Simulation summary

With Stillinger-Weber (force field), we obtain for ordered Cd0.5Hg0.5S [#160] a volume of 25 Å³/atom.

Calculations on Li2CdSiS4 [#82] (uniaxial [001] strain of -1%) with PBE yield a volume of 21 Å³/atom.